{"compound": "Ca2Zn3Al", "space_group": "Cm", "system": "(010) surface, 4.5 Å film", "method": "MACE-MPA-0 (machine-learned potential)", "surface energy σ [J/m2]": 0.82}
{"compound": "R-niobia", "method": "DFT-r2SCAN", "formation energy [eV per atom]": -2.88, "experiment": "Nb2O5 (phase not stated): formation enthalpy -455.2 kcal/mol (298 K, combustion calorimetry)"}
{"compound": "tetragonal Cu2ZnSnS4 (copper zinc tin sulfide)", "space_group": "I-4, no. 82", "system": "substitutional Ag on the Sn site, 1 in 4", "method": "DFT-HSE06", "calculated largest spacing between adjacent energy levels near the Fermi level [eV]": 0.957, "calculated energy gap between occupied and unoccupied states [eV]": 0.000}
{"compound": "rhombohedral Ba1 Ga2 Ni1", "space_group": "R-3m, no. 166", "system": "(10-10) face, 3.6 Å film", "method": "DFT-r2SCAN", "surface energy σ [J/m2]": 1.04}
{"compound": "Rb2TeCl2Br4", "space_group": "I4/m", "system": "S substituting for Te, 1 in 4", "method": "DFT-HSE06", "substitution energy E_sub [eV]": 2.72}
{"compound": "cubic As1 Bi1 Rb6 S8", "space_group": "P-43m, no. 215", "method": "DFT-HSE06", "V/N [Å3/atom]": 33.4}
{"compound": "monoclinic As1 P3", "space_group": "Cm, no. 8", "system": "substitutional Sn on the As site, 1 in 12", "method": "optPBE-vdW", "substitution energy E_sub [eV]": 0.30}
{"compound": "hexagonal Sb1 Sc2 Se1", "space_group": "P-6m2, no. 187", "system": "(11-20) face, 7.9 Å film", "method": "DFT-r2SCAN", "average nearest-neighbour interatomic distance [angstrom]": 2.727, "slab thickness between the outermost nuclei [angstrom]": 6.694, "closest atom–atom distance [angstrom]": 2.661}
{"compound": "tetragonal Ag2 La5 Sn1", "space_group": "I4/mcm, no. 140", "system": "substitutional K on the La site (12-fold site), 1 in 20", "method": "DFT-r2SCAN", "cell parameter a [angstrom]": 8.591, "cell length c [angstrom]": 13.65, "⟨d_NN⟩ (dopant site, 12-fold coordination) [angstrom]": 3.686, "per-atom volume change ΔV/V_0 [%]": 0.540}
{"compound": "monoclinic Al5 Co5 Ni2", "space_group": "C2, no. 5", "system": "neutral antisite Co on the Ni sublattice, 36-atom cell", "method": "DFT-r2SCAN", "DOS near E_F (about ±0.4 eV) [states/eV per atom]": 0.687, "near-E_F spin polarization [%]": -54.23, "total magnetic moment per cell [μ_B]": 24.03, "maximum site-projected spin moment [μ_B]": 1.808}
{"compound": "tetragonal Au1 Pt1 Ti1", "space_group": "I4mm, no. 107", "system": "(110) face, 7.1 Å film", "method": "DFT-HSE06", "remark": "doubtful: it includes the strain energy of another functional's geometry", "surface energy σ [J/m2]": 1.61}
{"compound": "monoclinic Au1 Cs1 Se2 Te1", "space_group": "C2/c, no. 15", "method": "PET-OMat-S (machine-learned potential)", "V/N [Å3/atom]": 36.5}
{"compound": "tetragonal Cu1 Ir2 Ti1", "space_group": "P4/mmm, no. 123", "method": "BEEF-vdW", "DOS near E_F (about ±0.4 eV) [states/eV per atom]": 0.790}
{"compound": "tetragonal Hf4 N4 V1", "space_group": "I4/m, no. 87", "method": "r²SCAN-L", "remark": "doubtful: it includes the strain energy of another functional's geometry", "formation energy [eV per atom]": -1.59}
{"compound": "cubic Cd1 F6 Ni1 Rb2", "space_group": "Fm-3m, no. 225", "system": "neutral antisite Cd on the Ni sublattice, 40-atom cell", "method": "DD-PBE0", "remark": "not the ground state", "calculated largest spacing between adjacent energy levels near the Fermi level [eV]": 7.547, "calculated energy gap between occupied and unoccupied states [eV]": 7.547, "total magnetic moment per cell [μ_B]": 6, "maximum site-projected spin moment [μ_B]": 1.827}
{"compound": "PtCu2", "system": "(001) film, about 11 Å thick, with Ni for the outermost Cu", "method": "DFT-r2SCAN", "remark": "doubtful", "WF [eV]": 5.31}